Formula & Case & Functional & Remark & Shortest F–Hf_surf bond distance [Å] & Maximum bond length r_max(F–Hf_surf) [Å] & Height relative to the topmost heavy atom of the surface before adsorption [Å] \\
\hline
amorphous HfO2 with 6.7 OH per nm² & F atom (bonded to 2 Hf of the surface) of reacted F2 (split into 2 × F (on Hf)), coverage 0.84 per nm² & r2SCAN+rVV10 & one small patch, and a learned potential made the glass; other products may be lower & 2.14 & 2.18 & -1.6 \\